cubic NiGaSn [No. 216] / SevenNet-l3i5 (machine-learned potential) / speed of sound (longitudinal, polycrystalline): 3.893 km/s / polycrystalline transverse sound velocity: 1.654 km/s / Debye temperature derived from elastic moduli: 212.7 K
monoclinic MoAu [No. 11] / optB88-vdW / computed VBM–CBM gap: 0.00 eV
monoclinic Sr4YSc7O16 [No. 6], external pressure of 2 GPa / DFT-PBEsol (remark: without LO-TO splitting) / maximum zone-center phonon frequency (no LO-TO splitting): 651 cm⁻¹
Hf2Mn2Al3 [P6/mmm] / DFT (LDA) (remark: not the ground state) / computed VBM–CBM gap: 0.00 eV